monoclinic Ga4N3F3 [No. 5]; DFT (PBE); heat of formation: -1.06 eV per atom